Simulation summary

We ran r2SCAN+D3(BJ) on BiNS2Cl6 (space group Immm) and found that its direction-averaged hole mass m_h (harmonic mean) is 1.330 m₀.